Simulation summary

ordered CdS<sub>0.4</sub>Se<sub>0.4</sub>Te<sub>0.2</sub> (I-4m2, #119) by Stillinger-Weber (force field) -> cell volume per atom 27.6 Å^3/atom
Mg<sub>3</sub>O<sub>6</sub>Sc<sub>2</sub> (R3m, #160) by MACE-MPA-0+D3(BJ) (machine-learned potential) -> Voigt–Reuss–Hill shear modulus 48.34 GPa, Hill-averaged Young's modulus 129.6 GPa, elastic tensor component C<sub>11</sub> 217.7 GPa, elastic tensor component C<sub>12</sub> 138.3 GPa, elastic tensor component C<sub>13</sub> 77.20 GPa, elastic tensor component C<sub>33</sub> 205.6 GPa
MoPdTa<sub>2</sub> (P4/mmm, #123) by PET-MAD-S 1.6 (machine-learned potential) (remark: without LO-TO splitting) -> ω<sub>max</sub>(Γ) 216 cm⁻¹
BiO<sub>6</sub>Sr<sub>2</sub>Ta (C2/m, #12) by r2SCAN+D3(BJ) -> CBM effective mass 0.50 m_0
ThSi2-type Si<sub>2</sub>Y, +3% uniaxial strain along [100], other dimensions held by r2SCAN+D3(BJ)-ATM+SOC -> density of states within about 0.2 eV of the Fermi energy 0.420 states/eV per atom, strain energy 6.623 meV/atom, applied uniaxial stress (σ > 0 for tension) 3.315 GPa
CaZn3S2Se2 (R3m) by HSE -> CBM effective mass 0.19 m_0
Ca<sub>2</sub>Cl<sub>2</sub>S (R-3m, #166) by HSE06+BSE -> binding energy of the first direct exciton 1.011 eV, E<sub>opt</sub> (first bright exciton) 4.441 eV, n at 589 nm including e–h interaction 2.041
GeHfPd (P6<sub>3</sub>mc, #186) by r²SCAN -> (ρλ)_c 44.10 10⁻¹⁶ Ω m²